crystal, system, functional, remark, energy change on moving the solute from a substitutional site in bulk Ru to the segregation site [eV]
Cl solute at the (10-11)[1-210] symmetrical tilt grain boundary in hcp Ru, "one solute per 0.66 nm² of GB, occupying the Ru site that is most compressed", r²SCAN, this method missed its lab check, -0.69